## gas-phase electron-impact dissociative ionization e + SeCl3 → SeCl2⁺ + Cl + 2e
ωB97M-V//ωB97X-D3(BJ) results
remark: not checked against measurements
thermodynamic energy threshold E_thr at 0 K: 10.25 eV

## gas-phase ion-pair formation e⁻ + WCpH2 → WCpH⁺ + H⁻ + e⁻
PBE0-D3(BJ)//ωB97X-D3(BJ) results
remark: not checked against measurements; a ground state's spin is unsure
thermodynamic energy threshold E_thr at 0 K: 8.62 eV